First-principles data

1. a-HfO$_{2}$ slab with 6.7 surface OH per nm², reaction C2H3O2* + H2 → AcOH + H* at a full inhibitor layer of acetic acid (bound by AcOH + OH* → C2H3O2* + H2O; 6.7 per nm²), in-plane cell area 1.19 nm², pressure of the gas 10 Pa: transition-state theory on HSE06-D3(BJ)//r²SCAN+rVV10 (remark: r2SCAN+rVV10 missed its lab check on layers' densities and losses; an approximate top, which may be no true saddle; an unconfirmed saddle; one patch of a glass that a learned potential made; the loss may only thin the layer; with estimated vibrations) log10 of the net turnover frequency in s⁻¹ at 150 °C, neglecting competing reactions -19.5, log10 of the net turnover frequency in s⁻¹ at 250 °C, neglecting competing reactions -14.7, log10 of the net turnover frequency in s⁻¹ at 350 °C, neglecting competing reactions -11.6, log10 of the net turnover frequency in s⁻¹ at 450 °C, neglecting competing reactions -9.4
2. gas-phase reaction RuO3 → RuO2 + O: a collision-limit estimate on PBE0-D3(BJ) with Lindemann falloff (remark: not checked against measurements; the products need a change of spin) common logarithm of an upper bound to k in s⁻¹ at 300 °C, N$_{2}$ bath gas at 100 Pa -23.7
3. gaseous ZnMe(NMe2)⁺, doublet, cation of: (dimethylamido)(methyl)zinc: ωB97X-D3(BJ) (remark: a structure keeps a stray imaginary mode) ZPE correction 3.162 eV
4. ZrO$_{2}$:(Gd,Ta) in the polar Pca2₁ phase, on 6.25% and 6.25% of cation sites respectively, zero stress, one Zr$_{28}$Gd$_{2}$Ta$_{2}$O$_{64}$ special quasirandom structure (SQS): HSE (remark: not checked against measurements; 4f levels left out) calculated E$_{g}$ (counting any defect levels) 5.32 eV
5. bare TiN(100) surface, reaction [C2H6N]* + Ru(C6H6)(chd) → [C2H6N]Ru(C6H6)* + chd (Ru(C6H6)(chd) = (benzene)(1,3-cyclohexadiene)ruthenium) at a full inhibitor layer of bis(dimethylamino)dimethylsilane (bound by SiMe2(NMe2)2 → SiC4H12N* + C2H6N*; 1.1 per nm²), in-plane cell area 1.78 nm², pressure of the gas 10 Pa: transition-state theory on rev-vdW-DF2//r²SCAN+rVV10 (remark: not checked against measurements; from a constrained structure, not a true saddle; its electronic state is in doubt; the true top may be higher; with estimated vibrations) log10 of the rate constant from the adsorbed state in s⁻¹ at 250 °C -12.6
6. reaction Al(C2H5)(acac)* → Al(acac)* + C2H5* on Al/Co-terminated CoAl(110), acac: acetylacetonate: r²SCAN+rVV10//rev-vdW-DF2 (remark: this method puts whole depositions too far uphill; the program warned about an electronic state; the slab's lower magnetic state isn't used) surface reaction energy ΔE, each adsorbate in its own cell 0.14 eV
7. a Si vacancy with added 3 H near the interface of SiO2 on the polar faces of 4H-SiC, 3.2 Å into the 4H-SiC from interface 1, the Si face, (0001), of 4H-SiC against SiO2: HSE (remark: one site in one model) net spin moment of the cell at charge -1 0.00 μB
8. reaction Ti(N(CH3)2)4* → Ti(N(CH3)2)3* + N(CH3)2* on Al-terminated γ-TiAl(110): harmonic transition-state theory on RPBE//rev-vdW-DF2 log10 of the backward rate constant in site⁻¹ s⁻¹ at 300 °C and unit coverages -0.5, log₁₀ of the surface reaction probability per collision from the gas phase at 300 °C -17.8
9. intermediate 1 for Si-N cleavage of Si(NH2)3-NHSi(OH)3 (Si3N4 cluster model) by HF in aqueous solution, 3 further explicit waters, etchant at 1 mol/L, associative path; at this point: adduct: ωB97M-V/SMD//B3LYP-D4 Wiberg index of the scissile Si–N bond to the leaving group 0.73, net atomic charge of the silicon centre from intrinsic atomic orbitals 1.78 e, charge of the departing N atom in the intrinsic atomic orbital basis -1.21 e, Wiberg bond index (WBI) for the new Si-F bond 0.48
10. Ti (P63/mmc), O migration by the interstitial mechanism, in the fastest direction, nearly isotropic, under 1 bar each of H2O and H2, as if the solution stayed dilute and no compound formed: r²SCAN+rVV10 + harmonic transition-state theory on rescaled r²SCAN geometries and vibrations (remark: the same calculation in r2SCAN missed its lab check on diffusivities; beyond the dilute limit, so only a formal value) log₁₀ of the permeability Φ (atoms m⁻¹ s⁻¹) at 100 °C 41.9, log₁₀ of the permeability Φ (atoms m⁻¹ s⁻¹) at 400 °C 32.4, log₁₀ of the permeability Φ (atoms m⁻¹ s⁻¹) at 800 °C 28.1
11. oxidative attack of aqueous HO$_{2}$⁻ on the Si–Ge bond of the Si(GeH$_{3}$)$_{2}$(OH)–GeH$_{3}$ cluster model of SiGe, 3 additional explicit water molecules, 1 M etchant, stepwise oxidation: ωB97M-V/C-PCM//B3LYP-D4 (remark: this method missed its lab check; ωB97M-V's barriers for Ge and SiGe are far above those from measured etch rates) Gibbs free energy barrier at 25 °C (largest rise from the reactants or any preceding minimum) 34.1 kJ/mol, log10 k (Eyring, per bond, k in s⁻¹, 25 °C, 1 M etchant) 6.8
12. Hf$_{0.5}$Zr$_{0.5}$O$_{2}$ in the antipolar Pbca structure with a cation-site Si doping level of 6.25%, in-plane lattice fixed to the polar phase's (111) plane at 0% biaxial strain, most stable orientation of this phase, one Hf$_{15}$Zr$_{15}$Si$_{2}$O$_{64}$ special quasirandom structure: HSE06 on r²SCAN+rVV10 geometries (remark: not checked against measurements) highest occupied level relative to that of the polar Pca2_1 film, aligned at the anions 0.08 eV, E$_{CBM}$ − E$_{CBM}$(polar Pca21 film), aligned at the anions -0.27 eV
13. Si-terminated bare CoSi$_{2}$(111) surface (outermost trilayer Si-Co-Si), surface Si atom (bonded to 2 Co and Si, and to O of the adsorbate; 0.2 Å above the adsorbate-free surface's top heavy atom; one of 2 alike) beside reacted O2 (split into 2 × O (on Si)), surface coverage 0.91 nm⁻²: PBEsol ΔSCF on r²SCAN+rVV10 geometries (remark: its lab check passed, but had no case like this; other products may be lower) Si 2p3/2 BE (vs. E$_{F}$, one-point calibration to experiment) 99.45 eV, Si 2p3/2 relative binding energy (substrate line set to zero) -0.13 eV
14. wurtzite gallium nitride (P6$_{3}$mc, #186), point defect K$_{\mathrm{Ga}}$, net spin moment: 0 μB for charge +2, 1 μB for charge +1: DD-r²SCAN (remark: the spin is unsure; may be a broken-symmetry spin state; other motions may carry the capture; such barriers missed their lab check, and real ones can be far lower) Marcus barrier for electron capture in charge state +2 2.15 eV
15. elementary step CH$_{3}$NC(CH$_{3}$)NCH$_{2}$* + O* → CH$_{3}$NC(CH$_{3}$)NCH* + OH* on Ru(10$\bar{1}$1): optB88-vdW//rev-vdW-DF2 (remark: not checked against measurements) surface reaction energy ΔE, each adsorbate in its own cell 0.03 eV
16. α-quartz GeO2 (P3121), B on Ge's site, charge +1, spin 1, about C1 symmetry, nucleus: O with 1 B at 1.56 Å and 1 Ge at 1.90 Å, with the most spin: PBEsol on HSE06 geometries (remark: a lower, rearranged state exists; the sign means little, as η is near 1) ¹⁷O C$_{Q}$ -5.13 MHz
17. gas-phase dissociative ionization e⁻ + TiH(NHMe)3 → TiH(NHMe)2⁺ + NHMe + 2 e⁻: B2GP-PLYP-D3(BJ)//ωB97X-D3(BJ) (remark: not checked against measurements) thermodynamic threshold energy at 0 K 10.13 eV
18. threefold-coordinated N with a dangling bond (bonded to three Ga) near SiO$_{2}$/GaN interfaces on polar GaN faces, 0.8 Å into the GaN from interface 2, the N face, (000-1), of GaN against SiO2, total charge 0, reaction: N-H → bare N + H on a nearby anion: r²SCAN (remark: one path at one site in one model; not checked against measurements) forward activation energy 1.37 eV, E$_{a}$,rev 0.13 eV, reaction energy 1.24 eV
19. homogeneous gas reaction WOCl$_{4}$ + SiH$_{2}$Cl$_{2}$ → W(SiH$_{2}$ClO)Cl$_{5}$ (addition route): CCSD(T)//ωB97X-D3(BJ) (remark: not checked against measurements) ΔH of reaction at 298 K 14.7 kJ/mol
20. β-Si$_{3}$N$_{4}$(0001) surface with 6.0 NH$_{2}$ and 6.0 NH groups per nm², etch step (*N)2(*NH)Si(NH2) + COF2(g) → (*N)2(*NH)SiF + NH2(COF)(g) (COF2 replacing NH2), A = 1.50 nm² per surface cell: HSE06-D3(BJ)//r²SCAN+rVV10 (remark: r2SCAN+rVV10 missed its lab check on barriers; a barrierless path may exist) activation energy from the adsorbed state 0.67 eV, E$_{TS}$ − E$_{separated}$ reactants 0.15 eV, reverse activation barrier relative to the adsorbed products 2.41 eV, maximum energy climb along the path through desorption, from any state to a later one 0.71 eV
21. gaseous BH2, name: boron dihydride: ωB97X-D3(BJ) Hirshfeld charge on B 0.10 e, Hirshfeld charge per H atom -0.05 e, unpaired spin population on boron from Hirshfeld analysis 0.87, unpaired spin population on each hydrogen from Hirshfeld analysis 0.07
22. the aqueous cleavage of the Si-O bond of Si(OH)3-OSiH3 (a cluster model of SiO2) by HF, no further explicit waters, etchant at 1 mol/L, associative path: ωB97M-V/SMD//B3LYP-D4 (remark: this method missed its lab check) relative Gibbs energy of the pre-reactive complex (25 °C, separated reactants as zero) 9.0 kJ/mol, Gibbs energy of activation for TS1 measured from the separated reactants (Si-F formation and H transfer, 25 °C) 96.0 kJ/mol, free energy of the adduct intermediate relative to the isolated reactants at 25 °C 4.7 kJ/mol, relative Gibbs energy of TS2 (Si-O cleavage and H transfer, 25 °C, separated reactants = 0) 93.5 kJ/mol, ΔG of the product complex vs. separated reactants (25 °C) -5.2 kJ/mol
23. SiH$_{2}$F$_{2}$ on Si-terminated NiSi$_{2}$(111): RPBE//rev-vdW-DF2 (remark: the same calculation in rev-vdW-DF2 missed its lab check) ΔE$_{ads}$ (negative for stable adsorption) 0.09 eV, formation energy relative to HF(g), SiH$_{4}$(g) and H$_{2}$(g) -2.13 eV
24. bare (0001) surface of α-Al$_{2}$O$_{3}$, O atom (bonded to C and Si, and to Al of the surface) of intact adsorbed SiMe3(OMe), surface coverage 0.73 nm⁻²: PBEsol ΔSCF on r²SCAN+rVV10 geometries (remark: not checked against measurements; at best metastable, as a reacted form is lower) core-level O 1s binding-energy shift (relative to O bonded to C and Si in gaseous SiMe3(OMe)) 1.23 eV